| Formula | System | Functional | Remark | Indium-115 quadrupolar coupling C_Q [MHz] | EFG tensor asymmetry |
|---|---|---|---|---|---|
| a-InGaZnO4 obtained at a quenching rate of 270 K ps⁻¹ | In atom (neighbours O at 2.09, 2.12, 2.13, 2.22, 2.41 and 2.56 Å; nearest metal Zn at 3.19 Å; 3.37 Å from the defect) at an O vacancy (charge +2; the missing O was bonded to 1 In, 1 Ga and 2 Zn; nearest metals Zn at 1.6 Å, In at 2.3 Å, Zn at 2.3 Å, Ga at 2.7 Å and In at 3.4 Å) | r²SCAN | such values missed their lab check, which had only other elements; a learned potential made the glass | -187 | 0.76 |